Q: What does DFT-r2SCAN give for Sn2OF2 in P42/nmc?
A: The effective hole mass parallel to the ab plane is 1.7 m_e and the m$_{h}$* (∥ c) is 1.1 m_e.

Task: estimate the r2SCAN+rVV10 result for BaTbAgS3 in C2/m.
Answer: average Bader charge of Ag 0.37 e, average Bader charge of Ba 1.47 e, average Bader charge of Tb 1.96 e and average Bader charge of S -1.27 e

Task: estimate the r2SCAN+rVV10 result for Fr2Ca3I8 in C2/m.
Answer: formation energy per atom -1.78 eV atom⁻¹

Task: estimate the DFT-r2SCAN result for Ag$_{2}$YbGd in Fm-3m.
Answer: lightness in the CIE L*a*b* color space 74, redness (a*) 9, CIE 1976 b* coordinate -2 and C* value in CIELAB color space 9